At the r²SCAN0 level, CrCa$_{16}$Cs$_{15}$I$_{16}$Br$_{32}$ in Fmm2 shows an energy of formation of -2.15 eV per atom.
According to DFT-r2SCAN, strontium lutetium oxide in Cmcm has an energy of formation of -3.60 eV per atom.
At the r²SCAN+rVV10 level, Mg4N2S in Pnma shows an energy of formation of -1.13 eV per atom.
According to DFT-r2SCAN, Gd4SiO4(AsO4)3 in P-4m2 has an energy of formation of -2.67 eV per atom.
According to r²SCANh, Be$_{7}$Ge$_{8}$SiP$_{16}$ in P$\bar{4}$ has an energy of formation of -0.26 eV per atom.
At the HSE06+D3 level, W$_{4}$SbN$_{71}$ in P1 (treated as non-magnetic) shows an energy of formation of 0.68 eV per atom.
At the DFT-r2SCAN level, Ag$_{2}$Ti$_{3}$N$_{2}$ in R$\bar{3}$m shows an energy of formation of -1.12 eV per atom.
According to DFT-r2SCAN, Ti$_{4}$InN$_{3}$ in P6$_{3}$/mmc has an energy of formation of -1.59 eV per atom.
At the r²SCAN+D4 level, As$_{2}$Se$_{2}$S in Pnma shows an energy of formation of -0.11 eV per atom.
At the DFT-r2SCAN level, BeZnO$_{2}$ in Pna2$_{1}$ shows an energy of formation of -2.27 eV per atom.
At the DFT-r2SCAN level, In$_{2}$CaLi$_{4}$GeTe$_{4}$S$_{4}$ in P$\bar{4}$2m shows an energy of formation of -1.02 eV per atom.
According to r²SCAN+rVV10, RbMgF3 in Cmcm has an energy of formation of -3.52 eV per atom.